BEEF-vdW gives tetragonal RhPdZnAl (P4mm) a volume of 14.2 Å³ per atom.

GGA-PBEsol predicts that tetragonal CsAgSi2 (P4_2/mmc) has a theoretical band gap of 0.56 eV.

PET-OMat-S (machine-learned potential) gives half-Heusler ScPdSb (+0.5% isotropic strain within the (001) plane) an energy relative to the unstrained cell of 0.487 meV/atom and a mean in-plane stress, positive in tension of 0.737 GPa.

r²SCAN gives Mo2P3 (P-6m2) (+1.5% biaxial strain in the (0001) plane) a lattice constant a of 3.361 Å, a lattice constant c of 8.137 Å, a density of 5.943 g/cm³, a mean distance to the nearest neighbour of 2.332 Å, a shortest distance from Mo to its first shell of neighbours of 2.414 Å and a longest distance from Mo to its first shell of neighbours of 2.480 Å.

MN12-SX gives orthorhombic RbAgH2I4 (I222) a theoretical smallest direct gap of 3.354 eV.

HSE predicts that tetragonal Ba2SrNP (P4/mmm) has a theoretical band gap of 0.44 eV.

HSE gives WAl5 (R-3c) a density of states within about 0.4 eV of the Fermi level of 0.228 states/eV per atom.

LDA gives rhombohedral CuAgS2C2O6F6 (R3) a formation energy of -1.38 eV per atom.